Calculated properties

PET-OMat-S (machine-learned potential) predicts that La4CuNiO8 (space group Cmmm, no. 65) has an energy of mixing from La2CuO4 and La2NiO4 in the I4/mmm structure of 10.39 meV/atom.